We ran MACE-MPA-0 (machine-learned potential) on a neutral Hf-site vacancy (V$_{Hf}$) (next to 8 Ru) in Hf$_{3}$Ru$_{2}$Ir [P4/mmm, no. 123] (supercell size: 24 atoms, reference: pure elements) and found that its E$_{form}$ is 3.66 eV. When Ni substituting for Pd in Sc2RhPd [P4/mmm] (1 in 8) is calculated with DFT-PBEsol, the density of states within about 0.4 eV of the Fermi energy is 0.611 states/eV per atom. When a (010)-oriented TaRh$_{6}$Pt$_{5}$ surface [Cmmm, no. 65] (film 5.8 angstroms in thickness) is calculated with DFT-HSE06, the workfunction is 5.12 eV. When Cs$_{2}$H$_{2}$SSe [P$\bar{1}$, no. 2] is calculated with DFT-r2SCAN, the average electron effective mass is 0.40 m0.